Calculated properties

[r2SCAN meta-GGA] scheelite-type PrAsO4: bulk modulus = 145 GPa